Simulation summary

[MACE-MPA-0 (machine-learned potential)] Ba2RuHgN (P4/mmm): ΔHf = -0.32 eV/atom
[r2SCAN] Mo2AsP (Pmm2): ΔHf = -0.48 eV/atom
[r2SCAN] Sc5Mn4Pd (P4/mmm): ΔHf = -0.25 eV/atom
[vdW-DF3-opt1] C6H10INPbS2 (P-1) (remark: doubtful: it includes the strain energy of another functional's geometry): ΔHf = -0.22 eV/atom
[HSE06] Sn2Se3 (R-3m) (remark: doubtful: it includes the strain energy of another functional's geometry): ΔHf = -0.35 eV/atom
[PBEsol] Al5InNP3As2 (Pm): ΔHf = -0.41 eV/atom
[optPBE-vdW] Co8InGeAl6 (Fmmm) (remark: doubtful: it includes the strain energy of another functional's geometry): ΔHf = -0.38 eV/atom
[SevenNet-0 (machine-learned potential)] Au3In4 (C2/m): ΔHf = -0.24 eV/atom
[r²SCAN-L] Ti4CuAl (P4/mmm) (remark: doubtful: it includes the strain energy of another functional's geometry): ΔHf = -0.19 eV/atom
[mBEEF] Ca2CO4 (Pnma) (remark: doubtful: it includes the strain energy of another functional's geometry): ΔHf = -2.56 eV/atom
[PBEsol] CuCo2Ni (I-4m2): ΔHf = 0.09 eV/atom
[HSE06] Be3CdS4 (P-43m): ΔHf = -0.95 eV/atom
[HSE06] SrIrGaO6 (P312) (remark: doubtful: it includes the strain energy of another functional's geometry): ΔHf = -1.33 eV/atom
[mBEEF] Pb3GeSe4 (R-3m) (remark: doubtful: it includes the strain energy of another functional's geometry): ΔHf = -0.39 eV/atom
[r2SCAN] Ba2SnWS6 (Pmn2_1): ΔHf = -1.26 eV/atom
[PET-OMat-S (machine-learned potential)] Fe3ZnGe2 (P6/mmm): ΔHf = -0.08 eV/atom